Computed values

When GaPbIO6 in P312, no. 149 ((0001) biaxial strain, ε = +1%) is calculated with SCAN, the energy relative to the unstrained cell is 2.122 meV/atom and the mean in-plane stress, positive in tension is 2.801 GPa.